{"compound": "acid-base equilibrium [TeOF₅]⁻ + H₂O ⇌ H⁺ + [TeOF₅(OH)]²⁻ in water", "method": "PBE0-D3(BJ)/SMD//B3LYP-D4 with 12 explicit outer waters", "remark": "the same calculation in ωB97M-V/SMD missed its lab check; the method's mean absolute error on like measurements is 2.2 log units", "pKa at 25 °C": 9.7}